{"formula": "ordered Hf0.75Ti0.25S2", "case": "two-dimensional (2D) nanosheet, biaxially strained in plane by +1%", "xc": "HSE06+D3(BJ)", "theoretical band gap [eV]": 1.55}
{"formula": "BiSb5Tl6", "sg": "P-4m2", "case": "same cell size and shape as In6Sb5Bi", "xc": "PBE", "remark": "doubtful", "density of states within about 0.4 eV of the Fermi level [states/eV per atom]": 0.179}
{"formula": "Sn3SiO8", "sg": "Cmmm", "xc": "HSE06", "theoretical band gap [eV]": 2.66}
{"formula": "Ag2Pd7Sn3", "sg": "P3m1", "case": "same cell size and shape as Ag2Cu7Sn3", "xc": "PBEsol", "mean distance to the nearest neighbour [Å]": 2.654, "mean distance from the Pd site to its first shell of neighbours [Å]": 2.829}
{"formula": "Sn2Si3Ge4C", "sg": "P3m1", "case": "at 8 GPa", "xc": "PBEsol", "remark": "doubtful: the k-mesh, or the interpolation on it, may be too coarse", "density of states at the Fermi level [states/eV per atom]": 0.258}
{"formula": "NbP (niobium phosphide)", "sg": "P6_3/mmc", "case": "initial structure: NiAs type", "xc": "PBE", "density of states within about 0.2 eV of the Fermi level [states/eV per atom]": 0.405}
{"formula": "C5Ge3Si6Sn2", "sg": "P3m1", "xc": "GFN1-xTB (tight binding)", "density of states within about 0.4 eV of the Fermi level [states/eV per atom]": 0.134}
{"formula": "HfO2", "sg": "P42/nmc", "xc": "AM05", "formation energy [eV/atom]": -3.56, "experimental value": "HfO2 (phase not stated): formation enthalpy = -271 kcal/mol (298 K)"}
{"formula": "ordered MnSe0.5Te0.5", "sg": "P-6m2", "case": "+1% biaxial (11-20) strain at constant perpendicular cell length", "xc": "PBE", "largest spin moment on one atom [μB]": 3.922, "energy relative to the unstrained cell [meV/atom]": 1.012, "mean in-plane stress, positive in tension [GPa]": 1.232}
{"formula": "CdZnMn4O8", "sg": "F222", "case": "+3% biaxial strain in the (001) plane", "xc": "RPBE", "largest spin moment on one atom [μB]": 3.487}
{"formula": "A-type lanthanum oxide", "case": "uniaxial strain ε = +1% along [11-20]", "xc": "MACE-MPA-0 (machine-learned potential)", "energy relative to the unstrained cell [meV/atom]": 0.279, "uniaxial stress, positive in tension [GPa]": 0.541}
{"formula": "VSSe", "sg": "P-6m2", "xc": "PBE+D3(BJ)", "density of states within about 0.2 eV of the Fermi level [states/eV per atom]": 0.516, "spin polarisation near the Fermi level [%]": -25.71, "largest spin moment on one atom [μB]": 0.759}
{"formula": "AlGa6Sb7", "sg": "Cm", "xc": "PET-OMat-S (machine-learned potential)", "shear modulus (Hill average) [GPa]": 29.89, "Young's modulus (Hill average) [GPa]": 73.80}
{"formula": "VH2 (vanadium dihydride)", "sg": "Fm-3m", "case": "same cell size and shape as TiH2", "xc": "PBEsol", "lowest optical phonon at the zone centre (negative if imaginary) [cm⁻¹]": 983.5}
{"formula": "Hf2SnS3Se3", "case": "sheet, -3% biaxial strain in its plane", "xc": "PBEsol", "remark": "doubtful: the gap is so narrow that the bands may be inverted", "hole mass (harmonic mean over directions) [m_e]": 0.201}
{"formula": "Mo2S3Se", "sg": "P2/m", "xc": "r2SCAN+rVV10", "remark": "doubtful: it includes the strain energy of another functional's geometry", "formation energy [eV/atom]": -0.97}